First-principles data

orthorhombic potassium cuprate(III) (010) covered by cubic cesium fluoride (100) | r2SCAN+rVV10 with HSE06 band edges | valence-band offset (film minus the substrate) -2.02 eV | conduction-band offset (film minus the substrate) 2.39 eV
tetragonal zirconia(001) covered by tetragonal calcium peroxide (001) | r2SCAN+rVV10 with HSE06 band edges | valence-band offset (film minus the substrate) 1.28 eV | conduction-band offset (film minus the substrate) 0.698 eV
cubic magnesium sulfide (100) covered by rhombohedral sodium bifluoride (01-12) | r2SCAN+rVV10 with HSE06 band edges | valence-band offset (film minus the substrate) -5.80 eV | conduction-band offset (film minus the substrate) -0.222 eV
P2/c Lu2WO6(100) on R-3c InF3(01-12), fit 2 | r2SCAN+rVV10 with HSE06 band edges | valence-band offset (film minus the substrate) 2.78 eV | conduction-band offset (film minus the substrate) 1.09 eV